Simulation summary

At the HSE06 level, a sulfur-on-oxygen substitution in monoclinic hafnium dioxide (P2$_1$/c) (charge +3, spin 1/2, on the O site with 3 Hf at a mean 2.08 Å, about C1 symmetry, nucleus: S with 2 O at 1.70 to 1.98 Å and 3 Hf at 2.49 to 2.84 Å, part of the defect and with the most spin) (remark: this charge is never the stable one; the sign means little, as η is near 1) shows a quadrupole coupling eQVzz/h of ³³S of -51.2 MHz and a field-gradient asymmetry η of 0.95. At the r2SCAN on HSE06 geometries level, S on Si's site next to interstitial O in diamond cubic Si (Fd-3m) (charge +1, spin 1/2, about C1 symmetry, nucleus: S with 3 Si at 2.26 to 2.36 Å, part of the defect, 2.93 Å from the atom with the most spin) shows a quadrupole coupling eQVzz/h of ³³S of 14.4 MHz and a net spin on the atom (in its Voronoi cell) of 0.058 electrons.